Computed values

## a-InGaZnO$_4$ (cooling rate 270 K/ps), 24 In atoms, defect-free, quenched sample 6
HSE06 on r2SCAN geometries results
remark: such values missed their lab check, which had only other elements; a learned potential made the glass
mean size of the quadrupole coupling C_Q of ¹¹⁵In (over all): 239 MHz
mean size of the quadrupole coupling C_Q of ¹¹⁵In (over the 10 bonded to 5 O): 277 MHz
mean size of the quadrupole coupling C_Q of ¹¹⁵In (over the 13 bonded to 6 O): 211 MHz